At the rev-vdW-DF2 level, Si-terminated CoSi₂(111) with P at the transition state for inward diffusion (between the most favorable site in the first 2.58 Å below the surface and the most favorable one 2.58–5.16 Å down, 2.0 P atoms/nm²) (remark: a whole plane shifted sideways, so it may depend on the slab's size; the saddle leads to a state with a displaced host atom) shows a maximum relaxation distance of any host atom of 0.82 Å and an energy cost of distorting the host lattice of 3.64 eV.